Within HSE, BaCu4As2 in R-3m, no. 166 is found to have a ΔHf of -0.47 eV/atom. Sr3Fe2PbO9 in P-3m1, no. 164 was studied in r2SCAN+rVV10, where its electronic DOS in a window of about ±0.4 eV centered on the Fermi energy equals 0.089 states/eV per atom, its spin polarisation of the electronic states near the Fermi level equals 86.87 % and its maximum site-projected spin moment equals 3.333 Bohr magnetons. Within r2SCAN+D3(BJ), alpha-CO in P213 (remark: doubtful: two programs disagree under rVV10) is found to have a lowest Γ-point phonon frequency excluding acoustic modes (imaginary reported as negative) of 40.26 cm-1. MoNi2 in Fd-3m, no. 227 (using the NbNi2 cell parameters) was studied in HSE (remark: doubtful), where its lowest Γ-point phonon frequency excluding acoustic modes (imaginary reported as negative) equals 83.66 cm-1.